Calculated properties

We ran RPBE//rev-vdW-DF2 on the reaction Ru(hfac)2(CO)2(g) + 5/3 O3(g) → Ru(s) + 2 CF3CHO(g) + 3 CF2O(g) + CO2(g) + 4 CO(g) (hfac: hexafluoroacetylacetonate) (remark: this method missed its lab check, putting depositions too far uphill) and found that its electronic reaction energy is -8.49 eV, its reaction free energy with each gas at 1 bar (200 °C) is -14.98 eV, its reaction free energy with each gas at 1 bar (300 °C) is -16.23 eV and its reaction free energy with each gas at 1 bar (400 °C) is -17.46 eV.
We ran r2SCAN+rVV10//rev-vdW-DF2 on the reaction Sc(MeCp)3(g) + SiHCl3(g) → ScSi(s) + 3 cyclo[C(CH2)CHCHCHCH](g) + 1/2 H2(g) + 3 HCl(g) (remark: this method missed its lab check, putting depositions too far uphill) and found that its electronic reaction energy is 8.65 eV, its reaction free energy with each gas at 1 bar (200 °C) is 5.04 eV, its reaction free energy with each gas at 1 bar (300 °C) is 4.40 eV and its reaction free energy with each gas at 1 bar (400 °C) is 3.75 eV.
We ran rev-vdW-DF2 on the reaction of TiI4(g) with 6 SiH3Cl(g) to give TiSi2(s), SiI4(g), 3 SiH2Cl2(g) and 6 H2(g) (remark: this method missed its lab check, putting depositions too far uphill) and found that its electronic reaction energy is -0.49 eV, its reaction free energy with each gas at 1 bar (200 °C) is -1.86 eV, its reaction free energy with each gas at 1 bar (300 °C) is -2.11 eV and its reaction free energy with each gas at 1 bar (400 °C) is -2.37 eV.
We ran optB88-vdW//rev-vdW-DF2 on deposition of solid W from gaseous W(CH3)6 and O2 by W(CH3)6 + 6 O2 → W + 6 CO2 + 9 H2, with all other species gaseous (remark: this method missed its lab check, putting depositions too far uphill) and found that its electronic reaction energy is -24.39 eV, its reaction free energy with each gas at 1 bar (200 °C) is -29.88 eV, its reaction free energy with each gas at 1 bar (300 °C) is -30.75 eV and its reaction free energy with each gas at 1 bar (400 °C) is -31.65 eV.
We ran RPBE//rev-vdW-DF2 on the reaction 2 Al(CH3CH(CH2)CH3)3(g) + 1/2 [Cu(iPr-amd)]2(g) → CuAl(s) + Al(CH3CH(CH2)CH3)2(iPr-amd)(g) + 4 CH3C(CH2)CH3(g) + 2 H2(g) (iPr-amd: N,N'-diisopropylacetamidinate) (remark: this method missed its lab check, putting depositions too far uphill) and found that its electronic reaction energy is -0.30 eV, its reaction free energy with each gas at 1 bar (200 °C) is -3.98 eV, its reaction free energy with each gas at 1 bar (300 °C) is -4.63 eV and its reaction free energy with each gas at 1 bar (400 °C) is -5.28 eV.
When the reaction 5 Ti(N(CH3)2)2Cl2(g) + 13 SiH3CH3(g) → Ti5Si3(s) + 10 CH3NCH2(g) + 10 SiH3Cl(g) + 3 H2(g) + 13 CH4(g) is calculated with RPBE//rev-vdW-DF2 (remark: this method missed its lab check, putting depositions too far uphill), the electronic reaction energy is 10.92 eV, the reaction free energy with each gas at 1 bar (200 °C) is -0.91 eV, the reaction free energy with each gas at 1 bar (300 °C) is -3.13 eV and the reaction free energy with each gas at 1 bar (400 °C) is -5.34 eV.